[RPBE] (01-12)-oriented TlCuO2 surface (No. 166) (remark: relaxed again to a volume 10% larger than its try's): adsorption energy of H by RPBE = -1.11 eV, adsorption energy of OH by RPBE = 1.12 eV, adsorption energy of H less that of OH by RPBE = -2.23 eV
[RPBE] (100)-oriented Zr3Ni5Pd4 surface (No. 38): adsorption energy of H by RPBE = -0.62 eV, adsorption energy of CO by RPBE = -1.45 eV, adsorption energy of H less that of CO by RPBE = 0.83 eV
[RPBE] Mg3Co2 (P4132), (210) surface: adsorption energy of H by RPBE = -0.55 eV
[RPBE] (110)-oriented MgAgAs-type ScAuSn surface, slab: large: adsorption energy of H by RPBE = -0.28 eV, adsorption energy of CO by RPBE = -0.77 eV, adsorption energy of H less that of CO by RPBE = 0.49 eV
[RPBE] (0001)-oriented Pd2Ta5Mo2N6 surface (No. 160): adsorption energy of H by RPBE = 0.17 eV
[RPBE] ZnGaIr4Te4 (P-3m1), (0001) surface, slab: large: adsorption energy of H by RPBE = 0.22 eV, adsorption energy of OOH by RPBE = 4.17 eV, adsorption energy of H less that of OOH by RPBE = -3.95 eV
[RPBE] (102)-oriented TiCuH surface (No. 129), slab: large: adsorption energy of H by RPBE = -0.92 eV
[RPBE] CrV2Te3 (P6322), (11-20) surface, slab: large: adsorption energy of H by RPBE = -0.10 eV
[RPBE] (210)-oriented RhIrP surface (No. 62): adsorption energy of H by RPBE = -0.44 eV, adsorption energy of S by RPBE = -1.70 eV, adsorption energy of H less that of S by RPBE = 1.26 eV
[RPBE] (100)-oriented FeSi-type PtGa surface, slab: large: adsorption energy of H by RPBE = -0.10 eV, adsorption energy of S by RPBE = -0.53 eV, adsorption energy of H less that of S by RPBE = 0.43 eV
[RPBE] (01-11)-oriented TiCu2P2 surface (No. 164), slab: large: adsorption energy of H by RPBE = 0.61 eV, adsorption energy of CO by RPBE = -0.54 eV, adsorption energy of H less that of CO by RPBE = 1.14 eV
[RPBE] (110)-oriented Ni2Cu2Zn3Ge surface (No. 123) (remark: relaxed again to a volume 10% larger than its try's): adsorption energy of H by RPBE = -0.12 eV